Computed values

According to DFT-PBEsol, PrCrO3 (R-3c) has a magnetization M of 1.00 μB per atom.

At the DFT-r2SCAN level, VSb4 (C2/c) (remark: doubtful: it relaxed to a cell whose proportions differ from the given one's by over 8%) shows a magnetization M of 0.58 μB per atom.

At the DFT-PBEsol level, HfVO4 (I41md) shows a magnetization M of 0.17 μB per atom.

According to DFT-r2SCAN, MgMnPt2 (Pmmm) (at 4.5 GPa) has a magnetization M of 0.00 μB per atom.